{"compound": "Li2MgZrSe2S2", "space_group": "P2/m, #10", "method": "HSE", "remark": "doubtful: it includes the strain energy of another functional's geometry", "energy of mixing from Li2MgZrSe4 and Li2MgZrS4 in the P2/m structure [meV/atom]": 20.40}